Calculated properties

[rev-vdW-DF2] cyclohexa-1,3-diene on Ru(0001) pre-covered with CH3 at 5.9 per nm², 1.02 nm² cell, chd: 1,3-cyclohexadiene (remark: this method missed its lab check on clean surfaces): ΔE_ads (negative for stable adsorption) = -1.27 eV, shift in adsorption energy vs. the clean surface (positive if weaker) = 1.21 eV
[RPBE-D3//r2SCAN+rVV10] CO on non-crystalline Si3N4 with surface densities of 4.3 F and 4.3 NH per nm², undissociated, 0.86 molecules/nm² (remark: not checked against measurements; one small patch, and a learned potential made the glass; the surface is metastable, as it has a lower form; at best metastable, as a reacted form is lower in r2SCAN+rVV10): binding energy to the surface (negative if bound) = -0.25 eV
[rev-vdW-DF2//r2SCAN+rVV10] acetylacetone (enol) adsorbed on fluorinated α-Al2O3(1-102), with 8.2 terminal F and 8.2 bridging F per nm², undissociated, 0.82 molecules/nm² (remark: not checked against measurements; the surface is metastable, as it has a lower form; a bond of the surface opens): binding energy to the surface (negative if bound) = -2.35 eV
[HSE06-D3//r2SCAN+rVV10] N2H4 on amorphous HfO2 bearing 6.7 nm⁻² F, undissociated, 0.84 molecules/nm² (remark: not checked against measurements; one small patch, and a learned potential made the glass; the surface is metastable, as it has a lower form; a bond of the surface opens): binding energy to the surface (negative if bound) = -1.77 eV
[RPBE//rev-vdW-DF2] MoOCl4 on Mo(321) with 16.2 preadsorbed B atoms per nm², slab area 1.11 × 10⁻¹⁴ cm² per cell (remark: the same calculation in rev-vdW-DF2 missed its lab check on clean surfaces; it may split as it lands; the search may have missed a lower arrangement of the layer): ΔE_ads (negative for stable adsorption) = -2.04 eV, shift in adsorption energy vs. the clean surface (positive if weaker) = 2.61 eV
[HSE06-D3//r2SCAN+rVV10] acetic acid adsorbed on fluorinated monoclinic ZrO2(001), with 7.5 bridging F per nm², coverage 0.93 per nm², intact (remark: not checked against measurements): binding energy to the surface (negative if bound) = -1.53 eV
[RPBE//rev-vdW-DF2] H2 adsorbed on Al-terminated θ-CuAl2(001) precovered with 21.9 H per nm², 1.46 nm² cell (remark: the same calculation in rev-vdW-DF2 missed its lab check on clean surfaces; a stray imaginary mode, so a lower structure may lie near): ΔE_ads (negative for stable adsorption) = 0.01 eV, shift in adsorption energy vs. the clean surface (positive if weaker) = 0.00 eV
[optB88-vdW//rev-vdW-DF2] H2O* on Ir(111) bearing 2.5 pre-adsorbed N,N′-dimethylacetamidinate (Me-amd) ligands per nm², 1.61 nm² cell, Me-amd: N,N'-dimethylacetamidinate (remark: the same calculation in rev-vdW-DF2 missed its lab check on clean surfaces): ΔE_ads (negative for stable adsorption) = -0.62 eV
[RPBE-D3//r2SCAN+rVV10] SiH2(NEt2)2 adsorbed on hydroxylated wurtzite ZnO(0001), with 5.6 bridging OH per nm², coverage 0.69 per nm², intact (remark: not checked against measurements; the slab has an unscreened polarization field; a bond of the surface opens): binding energy to the surface (negative if bound) = -2.26 eV
[rev-vdW-DF2] AlCl3 adsorbed on Al/Ni-terminated NiAl(110) precovered with 2.4 dmap per nm², 1.64 nm² cell, dmap: 1-dimethylamino-2-propoxide (remark: this method missed its lab check on clean surfaces; the layer has a lower arrangement that the search missed): ΔE_ads (negative for stable adsorption) = -2.10 eV
[rev-vdW-DF2] adsorbed CH3Br on Si–Ti-terminated C54-TiSi2(131) (lattice constants ordered a < b < c) (remark: this method missed its lab check): ΔE_ads (negative for stable adsorption) = -0.99 eV, ΔE_form with CH4, HBr and H2 gases as the energy reference = -0.23 eV
[optB88-vdW//rev-vdW-DF2] SiHCl3* on iPr-DAD-precovered Si-terminated CoSi2(111) (0.7 iPr-DAD per nm²), 1.49 nm² cell, iPr-dad: 1,4-diisopropyl-1,4-diazabutadiene (remark: the same calculation in rev-vdW-DF2 missed its lab check on clean surfaces): ΔE_ads (negative for stable adsorption) = -0.64 eV
[r2SCAN+rVV10//rev-vdW-DF2] CH3CH(CH3)OH coadsorbed with EtCp on Rh(111) (EtCp preadsorbed at 1.9 nm⁻²), slab area 1.57 × 10⁻¹⁴ cm² per cell (remark: the same calculation in rev-vdW-DF2 missed its lab check on clean surfaces; the slab's lower magnetic state isn't used): ΔE_ads (negative for stable adsorption) = -0.80 eV
[optB88-vdW//rev-vdW-DF2] Si2Cl6 adsorbed on the Si-terminated Mo3Si(110) surface pre-covered by 7.4 Cl nm⁻², slab area 1.35 × 10⁻¹⁴ cm² per cell (remark: the same calculation in rev-vdW-DF2 missed its lab check on clean surfaces): ΔE_ads (negative for stable adsorption) = -0.65 eV
[r2SCAN+rVV10//rev-vdW-DF2] SiCl3CH2CHCH2 adsorbate on a Ni/Si-terminated NiSi(010) slab (bulk axes b < a < c) (remark: the same calculation in rev-vdW-DF2 missed its lab check): ΔE_ads (negative for stable adsorption) = -2.49 eV, ΔE_form (ref. CH4(g), SiH4(g), HCl(g), H2(g)) = -1.83 eV
[HSE06-D3//r2SCAN+rVV10] adsorbed CF2 on Ge(110):H with every surface Ge site bearing one H, undissociated, 0.74 molecules/nm² (remark: not checked against measurements; at best metastable, as a reacted form is lower in r2SCAN+rVV10): binding energy to the surface (negative if bound) = -0.13 eV
[optB88-vdW//rev-vdW-DF2] C2H2 adsorbed on Al/Co-terminated CoAl(110) precovered with 4.4 CO per nm², 0.91 nm² cell (remark: the same calculation in rev-vdW-DF2 missed its lab check on clean surfaces): ΔE_ads (negative for stable adsorption) = -2.85 eV, shift in adsorption energy vs. the clean surface (positive if weaker) = 0.05 eV
[rev-vdW-DF2] NbCl5 adsorbed on the Si-terminated NbSi2(10-12) surface pre-covered by 5.2 I nm⁻², slab area 1.53 × 10⁻¹⁴ cm² per cell (remark: this method missed its lab check on clean surfaces): ΔE_ads (negative for stable adsorption) = -0.78 eV
[HSE06-D3//r2SCAN+rVV10] adsorbed SF6 on Si(111):Cl with every surface Si site bearing one Cl, undissociated, 0.87 molecules/nm² (remark: not checked against measurements): binding energy to the surface (negative if bound) = -0.16 eV
[rev-vdW-DF2] Al(N(CH3)2)2(dmap) adsorbed on Al-terminated Ni2Al3(10-11), dmap: 1-dimethylamino-2-propoxide (remark: this method missed its lab check): ΔE_ads (negative for stable adsorption) = -3.05 eV, formation energy E_f with respect to solid aluminum and gaseous CH4, H2O, NH3 and H2 = 3.27 eV
[rev-vdW-DF2] atomic fluorine on the Si-terminated (011) surface of PtSi (lattice axes b < a < c), precovered with 5.7 F atoms per nm², slab area 1.58 × 10⁻¹⁴ cm² per cell (remark: this method missed its lab check on clean surfaces; the surface itself rearranges; the layer rearranges into a lower form than its reference): ΔE_ads (negative for stable adsorption) = -4.65 eV, shift in adsorption energy vs. the clean surface (positive if weaker) = 1.05 eV
[rev-vdW-DF2] CH3 on the Si-terminated tetragonal MoSi2(112) surface at an initial Cl coverage of 8.1 atoms/nm², slab area 1.24 × 10⁻¹⁴ cm² per cell (remark: this method missed its lab check on clean surfaces; the surface itself rearranges; the layer rearranges into a higher form than its reference, and a lower one may exist; the layer has a lower arrangement that the search missed; may include a further rebuilding of the surface): ΔE_ads (negative for stable adsorption) = -1.84 eV, shift in adsorption energy vs. the clean surface (positive if weaker) = 1.00 eV
[rev-vdW-DF2] CO adsorbed on the Si-terminated NiSi2(111) surface precovered with 10.4 Si atoms/nm², slab area 1.15 × 10⁻¹⁴ cm² per cell (remark: this method missed its lab check on clean surfaces): ΔE_ads (negative for stable adsorption) = -0.21 eV
[r2SCAN+rVV10//rev-vdW-DF2] WF6 on Si-terminated tetragonal WSi2(112) with 4.8 CH3 nm⁻² preadsorbed, slab area 1.24 × 10⁻¹⁴ cm² per cell (remark: the same calculation in rev-vdW-DF2 missed its lab check on clean surfaces): ΔE_ads (negative for stable adsorption) = -0.53 eV